Simulation summary

compound & system & functional & remark & ¹⁷O C_Q [MHz] \\
\hline
amorphous In-Zn mixed oxide with a molar In-to-Zn ratio of 1:3 & O atom (bonded to 1 In and 3 Zn; 3.35 Å from the defect) at interstitial H (charge -1; as a hydroxyl; nearest metals Zn at 2.3 Å, Zn at 2.3 Å, Zn at 2.4 Å, Zn at 2.5 Å and Zn at 2.7 Å) & LAK on r2SCAN geometries & such values missed their lab check; a learned potential made the glass; it may ionize in a larger cell; metals trap two of the electrons, and in HSE06 such forms are almost never as stable as charge +1; includes a lasting rearrangement of the glass & 1.85 \\